Simulation summary

crystal & case & theory & remark & ¹⁷O C_Q [MHz] \\
\hline
amorphous InGaZnO4 & O atom (bonded to 1 In, 2 Ga and 1 Zn; 3.26 Å from the defect) at an O vacancy holding one H (charge +1; as H on metal; the missing O was bonded to 1 In, 1 Ga and 1 Zn; nearest metals Ga at 2.0 Å, In at 2.3 Å, Zn at 2.5 Å, Ga at 2.8 Å and Ga at 3.2 Å) & HSE06 on r2SCAN geometries & such values missed their lab check; a learned potential made the glass; the sign means little, as η is near 1 & 1.44 \\